Simulation summary

tetragonal HfTaO4 (P4/nmm); GAM (remark: doubtful: the average over energy may be far from the value at the Fermi level itself, and can even change the other way); N(E) within ~0.4 eV of E_F 0.699 states/eV per atom
monoclinic AgAu7CuSn2 (Cm), -1.5% uniaxial strain parallel to [100]; DFT (LDA); N(E) within ~0.4 eV of E_F 0.314 states/eV per atom
CaMnO2 (P4/mmm), spins parallel; DFT-r2SCAN; N(E) within ~0.4 eV of E_F 0.181 states/eV per atom; spin polarization ratio near the Fermi energy 9.16 %; max. atomic spin moment m_s 3.477 Bohr magnetons
Hf2IrPdSi2 (P21/m); DFT-PBEsol; N(E) within ~0.4 eV of E_F 0.511 states/eV per atom; ΔE relative to the P21/c configuration 8.063 meV/atom
LiMnS2 (C2/m), at 6 GPa; DFT-PBEsol; N(E) within ~0.4 eV of E_F 0.566 states/eV per atom; max. atomic spin moment m_s 2.134 Bohr magnetons
trigonal Ti6PdSn (P3); BEEF-vdW; N(E) within ~0.4 eV of E_F 1.234 states/eV per atom
tetragonal SnSeS (P4/mbm), lattice parameters set to PbSeS values; HISS+SOC; N(E) within ~0.4 eV of E_F 0.025 states/eV per atom
NbSn3Se7Te (P3m1); OFR2; N(E) within ~0.4 eV of E_F 0.560 states/eV per atom